DFT results

When trigonal Nb2SSeTe2 in P3m1 (P3m1 ordered phase, 4% dissimilar pairs) is calculated with MACE-MPA-0 (machine-learned potential) (remark: doubtful: it includes the strain energy of another functional's geometry), the energy relative to the P3m1 order with 8% unlike pairs is 3.527 meV/atom.